| compound | space group | theory | result |
|---|---|---|---|
| Ba3CeTh2P6 | C2/m | r2SCAN+rVV10 | effective mass of electrons at an angle of 4° to the normal of the ab plane 0.95 m0; me* perpendicular to that axis 1.0 m0 |
| Na2NpSbTe4 | P2/m | r2SCAN+rVV10 | electron effective mass along b 0.15 m0; me*[100] 0.31 m0; effective electron mass along c* 0.60 m0 |
| ZnMoF5 | C2/c | r2SCAN+U | electron effective mass m* parallel to the reciprocal axis a* 0.54 m0; electron effective mass along b 0.65 m0; me* along c 0.74 m0 |
| K3Sn(HF2)F6 | C2/c | r²SCAN | effective mass of electrons at an angle of 3° to the normal of the ab plane 0.77 m0; electron effective mass me* at 3° from a 0.82 m0; electron effective mass along b 0.87 m0 |
| LuBiO4 | P21/c | r²SCAN | electron mass 4° off the c-axis 0.40 m0; me* perpendicular to that axis 0.36 m0 |
| AgScSnTe3 | P21/m | r2SCAN+rVV10 | electron mass 7° off the c-axis 0.22 m0; electron effective mass along b 0.62 m0; effective mass of electrons at an angle of 7° to the normal of the (100) plane 1.6 m0 |
| C10H16Cl2N2O4 | P21/c | r2SCAN+rVV10 | effective mass of electrons at an angle of 10° to the normal of the ab plane 47 m0 |
| CsV3[BP2O8(OH)2]2·2H2O | C2/m | r2SCAN+U | electron effective mass along b 38 m0 |
| Cs2PaCl6 (cesium hexachloroprotactinate(IV)) | P-3m1 | r2SCAN+rVV10 | electron effective mass in the ab plane 7.2 m0 |
| RbTbSeS | R3m | r2SCAN+rVV10 | electron effective mass in the ab plane 0.47 m0; me* along c 0.68 m0 |
| Fr2KAl3F12 | R-3m | r²SCAN | electron effective mass in the ab plane 0.44 m0; me* along c 0.50 m0 |
| CsNpS2 | P63/mmc | r2SCAN+rVV10 | electron effective mass in the ab plane 0.36 m0; me* along c 0.56 m0 |
| YI2 | R3m | r2SCAN+rVV10 | electron effective mass in the ab plane 2.0 m0; me* along c 37 m0 |
| Rb2KNpO4 | C2/m | r²SCAN | electron effective mass along b 4.4 m0 |
| α-cobalt pyrophosphate | - | r2SCAN+U | electron effective mass along b 42 m0 |
| LaAgO2 | R-3m | r²SCAN | electron effective mass in the ab plane 0.98 m0; me* along c 0.63 m0 |
| Sr2YNpO6 | P21/c | r²SCAN | electron effective mass along b 24 m0; electron mass 2° off the c-axis 27 m0 |
| Na2UTiSe4 | P2/m | r²SCAN | electron effective mass me* at 2° from a 1.2 m0; electron effective mass along b 1.3 m0; effective mass of electrons at an angle of 2° to the normal of the ab plane 5.6 m0 |
| C14H15AlBCl4NO2 | P-1 | r2SCAN+rVV10 | electron effective mass along b 5.4 m0 |
| Cs3RbCd2H8 | P-3m1 | r²SCAN | electron effective mass in the ab plane 0.55 m0; me* along c 0.49 m0 |
| YMgFe2O6 | P1 | r2SCAN+U | electron mass 4° off the c-axis 0.74 m0; me* at 6° from [110] 1.3 m0; me* at 8° from [1−10] 3.2 m0 |
| MgCd2WO6 | P21/c | r²SCAN | electron mass 2° off the c-axis 0.75 m0; effective mass of electrons at an angle of 2° to the normal of the (100) plane 1.0 m0; electron effective mass along b 1.4 m0 |
| CsMnScS3 | Cmcm | r2SCAN+rVV10 | me* along c 0.74 m0; me*[100] 1.5 m0 |
| C3H11MnNO8P2 | P-1 | r2SCAN+U+rVV10 | me* at 25° from [1−10] 0.75 m0; effective mass of electrons at an angle of 4° to the normal of the ab plane 0.92 m0; me* at 2° from [110] 1.7 m0 |
| BF3 (boron trifluoride) | P21/c | r2SCAN+rVV10 | me* at 6° from [101] 0.63 m0; electron effective mass along b 0.64 m0; me* at 20° from [10−1] 0.70 m0 |
| TlSeS | C2 | r2SCAN+rVV10 | effective mass of electrons at an angle of 9° to the normal of the (100) plane 0.27 m0; electron mass 9° off the c-axis 0.34 m0; electron effective mass along b 0.43 m0 |
| Cu2Fe3Nb(PO4)6 | P1 | r2SCAN+U | electron effective mass me* at 12° from a 19 m0 |
| CsTlSnCl4 | I4mm | r2SCAN+rVV10 | electron effective mass in the ab plane 0.27 m0; me* along c 33 m0 |
| hexagonal delafossite copper scandium oxide | - | r²SCAN | electron effective mass in the ab plane 1.2 m0; me* along c 1.1 m0 |
| Ca2Mn(BO3)2 | P-1 | r2SCAN+U | effective mass of electrons at an angle of 19° to the normal of the ab plane 0.62 m0; me* at 25° from [110] 0.91 m0; conduction-band effective mass at 13° to the b direction 1.2 m0 |
| LaGdO2Br2 | P4mm | r2SCAN+rVV10 | electron effective mass in the ab plane 46 m0; me* along c 47 m0 |
| BaCdCoF6 | P-31c | r2SCAN+U | electron effective mass in the ab plane 0.56 m0; me* along c 0.63 m0 |